Simulation summary

crystal; system; theory; remark; transition level below conduction band (+2/+1) [eV]; transition level below conduction band (+1/0) [eV]; transition level above valence band (+2/+1) [eV]; transition level above valence band (+1/0) [eV]
self-trapped holes (a peroxide at charge +2) in amorphous InGaZnO4 of low density (5.53 g/cm³); on atoms within a few Å of an O site at the top of the valence band, originally bonded to Ga at 2.00 Å, Zn at 2.06 Å, In at 2.08 Å, In at 2.16 Å; r2SCAN; "a learned potential made the glass; not checked against measurements, and a related check on crystals missed; a single hole may be bound too weakly; one site in one model; includes a lasting rearrangement of the glass; a lower form of another sort isn't counted; the holes would rather be in the valence band"; 1.60; 1.75; -0.20; -0.35